{"compound": "bare amorphous Al2O3", "system": "surface Al atom (bonded to 4 O, and to F of the adsorbate; 2.4 Å below the adsorbate-free surface's top heavy atom) beside intact adsorbed HF, coverage 0.90 per nm²", "method": "r2SCAN ΔSCF on r2SCAN+rVV10 geometries", "remark": "its lab check passed, but had no case like this; one small patch, and a learned potential made the glass; at best metastable, as a reacted form is lower", "Al 2p3/2 relative binding energy (substrate line set to zero) [eV]": 0.58, "initial-state Al 2p3/2 chemical shift referenced to the substrate signal [eV]": 0.39, "final-state (screening) contribution to the Al 2p3/2 binding energy shift from the substrate line [eV]": 0.19}